Calculated properties

An ordered monolayer of the sulfonic acid C8H18O3S (R-SO3H → RSO3* + H*, R = octyl, H* on a surface anion) on unpassivated (010) face of β-Ga2O3 (4.37 molecules per nm², 3 per cell) was studied in rev-vdW-DF2 (remark: this kind of calculation missed its lab check; such tilts were far too large), where its average tail tilt angle from the surface normal equals 35 °.

Within rev-vdW-DF2, an ordered monolayer of the phosphonic acid C18H39O3P (R-PO(OH)2 → RPO3H* + H*, R = octadecyl, H* on a surface anion) on bare GaN(10-10) surface (4.06 molecules per nm², 2 per cell) (remark: this kind of calculation missed its lab check; such tilts were far too large; protons moved, so the layer isn't quite the equation's product) is found to have an average tail tilt angle from the surface normal of 46 °.

Within rev-vdW-DF2, an ordered monolayer of the thiol C4H10S (R-SH → RS* + H*, R = butyl, H* on a surface anion) on bare hexagonal La2O3(0001) (2.99 molecules per nm², 2 per cell) (remark: this kind of calculation missed its lab check; such tilts were far too large; includes a rearrangement of the surface) is found to have an average tail tilt angle from the surface normal of 80 °.

Within rev-vdW-DF2, an ordered monolayer of the sulfonic acid C18H38O3S (R-SO3H → RSO3* + ½ H2, R = octadecyl) on bare RuAl(110) (3.19 molecules per nm², 2 per cell) (remark: this kind of calculation missed its lab check; r2SCAN+rVV10's magnetism here may be an artefact; such tilts were far too large) is found to have an average tail tilt angle from the surface normal of 56.5 °.

An ordered monolayer of the aminosilane C10H17NSi (O-H* + R-SiMe2(NMe2) → O-SiMe2R* + HNMe2, R = phenyl) on hydroxylated wurtzite ZnO(0001), with 5.6 bridging OH per nm² (2.77 molecules per nm², 2 per cell) was studied in rev-vdW-DF2 (remark: this kind of calculation missed its lab check; the polar slab has an unscreened field; such tilts were far too large; includes a rearrangement of the surface), where its average tail tilt angle from the surface normal equals 42 °.